DFT results

| Compound | System | Theory | Remark | Piezoelectric modulus e<sub>33</sub> [C/m2] | Piezoelectric modulus e<sub>31</sub> [C/m2] | Piezoelectric modulus e<sub>15</sub> [C/m2] | Effective thin-film piezoelectric coefficient e<sub>31</sub>,f [C/m2] |
|---|---|---|---|---|---|---|---|
| wurtzite Al<sub>0.83</sub>Sc<sub>0.17</sub>N doped with 2.08% Lu on the cation sites | fully relaxed, single Al<sub>39</sub>Sc<sub>8</sub>LuN<sub>48</sub> SQS, single domain | PBEsol | not checked against measurements | 2.04 | -0.70 | -0.32 | -1.70 |